Computed values

1. SiO2 (space group P41212), α-cristobalite structure, in shear on (011) along [100], other stresses relaxed: DFT (r2SCAN) interatomic distance of the most elongated Si-O neighbor pair at 0% applied shear strain 1.613 Å, interatomic distance of the most elongated Si-O neighbor pair at 1.4% applied shear strain 1.614 Å, interatomic distance of the most elongated Si-O neighbor pair at 3.5% applied shear strain 1.615 Å, interatomic distance of the most elongated Si-O neighbor pair at 7% applied shear strain 1.617 Å, interatomic distance of the most elongated Si-O neighbor pair at 10.5% applied shear strain 1.619 Å, interatomic distance of the most elongated Si-O neighbor pair at 14% applied shear strain 1.622 Å